| formula | space group | case | method | result |
|---|---|---|---|---|
| TaRh2Ni | I4/mmm | (100) surface, 7.7 Å film | MACE-MPA-0 (machine-learned potential) | surface energy 2.34 J/m² |
| tetragonal MgNbCo2 | P4/mmm, tetragonal | - | GGA-PBEsol | longitudinal speed of sound in a polycrystal 5.403 km/s; transverse speed of sound in a polycrystal 2.911 km/s; elastic Debye temperature 402.3 K |